Simulation summary

Crystal  Space group  System  Theory  Remark  Result
ordered CoS0.5Se0.5  No. 187  -  GGA-PBE  -  mean density of states in a window of roughly ±0.4 eV centred on E_F 0.957 states/eV per atom
hafnium zirconium molybdenum carbide HfZr2MoC4  No. 8  -  GGA-PBEsol  -  mean density of states in a window of roughly ±0.4 eV centred on E_F 0.333 states/eV per atom
MoWSi4  P4/mmm  1 + 1 superlattice  GGA-PBEsol  -  mean density of states in a window of roughly ±0.4 eV centred on E_F 0.128 states/eV per atom
SrNaIn2 intermetallic  No. 225  -  LDA  -  mean density of states in a window of roughly ±0.4 eV centred on E_F 0.520 states/eV per atom
niobium tungsten selenide NbWSe4  No. 187  -  r²SCAN+rVV10  -  mean density of states in a window of roughly ±0.4 eV centred on E_F 0.375 states/eV per atom
zirconium titanium niobium silicide ZrTiNb2Si4  No. 59  2 + 2 superlattice  GGA-PBE  -  mean density of states in a window of roughly ±0.4 eV centred on E_F 0.494 states/eV per atom
titanium vanadium oxide TiVO4  No. 30  -  WC  -  mean density of states in a window of roughly ±0.4 eV centred on E_F 0.423 states/eV per atom; spin polarization near E_F 94.68 %; highest spin magnetic moment among all atomic sites 0.756 μ_B
TiNbCN  No. 156  -  r²SCAN  -  mean density of states in a window of roughly ±0.4 eV centred on E_F 0.267 states/eV per atom
ordered Mo0.5W0.5N  No. 156  2 + 2 superlattice  r²SCAN  -  mean density of states in a window of roughly ±0.4 eV centred on E_F 0.340 states/eV per atom
NbTiN2  P-3m1  -  GGA-PBEsol  -  mean density of states in a window of roughly ±0.4 eV centred on E_F 0.600 states/eV per atom
niobium molybdenum sulfide NbMoS4  No. 187  -  WC  doubtful  mean density of states in a window of roughly ±0.4 eV centred on E_F 0.359 states/eV per atom
Pt2Ni2GeSi3  No. 6  -  GGA-PBEsol  -  mean density of states in a window of roughly ±0.4 eV centred on E_F 0.264 states/eV per atom
Ti2HfSiS8  No. 51  2 + 2 superlattice  GGA-PBEsol  -  mean density of states in a window of roughly ±0.4 eV centred on E_F 0.165 states/eV per atom
palladium nickel germanide PdNiGe2  No. 31  -  SCAN  -  mean density of states in a window of roughly ±0.4 eV centred on E_F 0.305 states/eV per atom
hexagonal close-packed niobium  -  -  GGA-PBE  -  mean density of states in a window of roughly ±0.4 eV centred on E_F 1.372 states/eV per atom
TiRuNiAl intermetallic  No. 99  -  LDA  -  mean density of states in a window of roughly ±0.4 eV centred on E_F 0.493 states/eV per atom
Ta2Mo2CN  No. 10  -  GGA-PBEsol  -  mean density of states in a window of roughly ±0.4 eV centred on E_F 0.476 states/eV per atom
titanium molybdenum selenide TiMoSe4  No. 187  -  GFN1-xTB (tight binding)  doubtful: it relaxed to a cell whose proportions differ from the given one's by over 8%  mean density of states in a window of roughly ±0.4 eV centred on E_F 0.572 states/eV per atom
ordered Ta1.5Nb1.5Sb  No. 155  1 + 1 superlattice  WC  -  mean density of states in a window of roughly ±0.4 eV centred on E_F 0.537 states/eV per atom
TaWSiGe  No. 25  2 + 2 superlattice  PW91  -  mean density of states in a window of roughly ±0.4 eV centred on E_F 0.470 states/eV per atom
La3Sc intermetallic  No. 44  -  r²SCAN+SOC  -  mean density of states in a window of roughly ±0.4 eV centred on E_F 1.582 states/eV per atom
Co2PdPtNi2 intermetallic  No. 156  1 + 1 superlattice  SCAN  -  mean density of states in a window of roughly ±0.4 eV centred on E_F 0.938 states/eV per atom; spin polarization near E_F -68.57 %; highest spin magnetic moment among all atomic sites 2.033 μ_B
niobium titanium vanadium silicide Nb2TiVSi4  No. 25  -  r²SCAN  -  mean density of states in a window of roughly ±0.4 eV centred on E_F 0.492 states/eV per atom
In2GaAs2Sb  No. 156  -  GGA-PBEsol  -  mean density of states in a window of roughly ±0.4 eV centred on E_F 0.081 states/eV per atom